Computed values

Within DFT-LDA, a (001) thin film of MgCu4P2 (~9 Å thick, indexed on the ordered crystal's axes, outermost Mg replaced by Hg) is found to have a calculated band gap of 0.00 eV.
Within r²SCAN+rVV10, the (110) face of tetragonal RuNi3Al4 in P4/mmm (4.2 Å thick layer) is found to have a calculated band gap of 0.00 eV.
Within HSE06 hybrid DFT, the (110) surface of Mg4IrCu in P4/mmm (9.1 Å film) is found to have a calculated band gap of 0.00 eV.
Within DFT-LDA, a (110) thin film of MgZrZn2 (about 12 Å thick, with hafnium in place of the outermost magnesium) is found to have a calculated band gap of 0.00 eV.